## cubic ErPt₂ intermetallic (Fd3̄m)
r²SCAN results
density: 16.87 g/cm³
energy above competing phases: 56 meV/atom
states at Fermi level: 0.53 per eV per atom

## antiperovskite Ca₃OSn (Pm3̄m)
r²SCAN results
density: 3.79 g/cm³
energy above competing phases: -60 meV/atom
cohesive energy: 4.28 eV/atom

## CaF₂ (111) on TmOI (001)
r2SCAN+rVV10 results
work of separation: 0.197 J/m²
shortest distance across: 3.30 Å
interface dipole: -0.108 eV

## 1L MoSi₂N₄ on a NiTe₂ electrode
r2SCAN+rVV10 with HSE06 band edges results
remark: this method failed a lab check: a barrier's change between two contacts, against spectra
electron barrier: 0.958 eV
hole barrier: 1.42 eV